{"compound": "an O vacancy in amorphous In-Si oxide (In:Si = 14:1)", "system": "Fermi level at the conduction band minimum, against ½O2", "method": "HSE06 (relaxed in HSE06)", "remark": "a learned potential made the glass; not checked against measurements; some of its traps are shallow in r2SCAN, and may ionise in a larger cell", "standard deviation over sites of the formation energy (charge 0) [eV]": 0.66}
{"compound": "RhAl", "space_group": "Pm-3m", "system": "Os migration by the vacancy mechanism, on Rh's site, paired with a vacancy of Rh", "method": "r2SCAN", "Bader charge of Os (at the transition state) [e]": -2.16, "magnetic moment of Os (at the transition state) [μB]": 0, "relaxation volume (at the transition state) [Å³]": 2.4, "shortest Os-Al distance (at the transition state) [Å]": 2.36}
{"compound": "wurtzite GaN", "space_group": "P63mc", "system": "In on Ga's site next to interstitial F, charge 0, spin 1/2, about C1 symmetry, nucleus: Ga with 4 N at 1.90 to 1.93 Å, 1.9 Å from the atom with the most spin", "method": "HSE06", "remark": "this charge is never the stable one; the isotropic part lacks core polarization", "isotropic ⁶⁹Ga hyperfine coupling a [MHz]": -107, "axial ⁶⁹Ga hyperfine coupling b (A∥ = a + 2b) [MHz]": 1.63}
{"compound": "β-Si3N4", "space_group": "P63/m", "system": "Ge on Si's site next to Hf on Si's site, charge -2, atom: Hf with 6 N at 1.92 to 2.71 Å, part of the defect", "method": "PBEsol ΔSCF on r²SCAN geometries", "remark": "such values missed their lab check, which had only other elements; the frozen core may make Hf's shifts 10 to 20% too large", "core-level Hf 4f binding-energy shift (relative to Hf on Si's site at charge 0) [eV]": -1.15}